DFT results

With r2SCAN ΔSCF on r2SCAN+rVV10 geometries, we obtain for a surface Co atom (bonded to 7 Si, and to Ga of the adsorbate; 0.5 Å below the adsorbate-free surface's top heavy atom) beside intact adsorbed GaCl3 on bare CoSi2(111), ending in a Si-Co-Si trilayer (coverage 0.91 per nm²) (remark: its lab check passed, but had no case like this; partly dissociated, with a bond stretched by over 18%; at best metastable, as a reacted form is lower) a core-level Co 2p3/2 binding-energy shift (relative to the substrate's own line) of 0.12 eV, an initial-state part of the Co 2p3/2 shift (relative to the substrate's own line) of 0.18 eV and a final-state (screening) part of the Co 2p3/2 shift (relative to the substrate's own line) of -0.06 eV.

With r2SCAN ΔSCF on r2SCAN+rVV10 geometries, we obtain for a surface Co atom (bonded to 9 Co, and to W of the adsorbate; 0.1 Å below the adsorbate-free surface's top heavy atom) beside reacted WOCl4 (split into Cl3OW (on Co) and Cl (on Co)) on clean Co(0001) surface (coverage 1.19 per nm²) (remark: its lab check passed, but had no case like this; other products may be lower; about the mean of a spin-split line) a core-level Co 2p3/2 binding-energy shift (relative to the substrate's own line) of 0.19 eV, an initial-state part of the Co 2p3/2 shift (relative to the substrate's own line) of 0.03 eV and a final-state (screening) part of the Co 2p3/2 shift (relative to the substrate's own line) of 0.16 eV.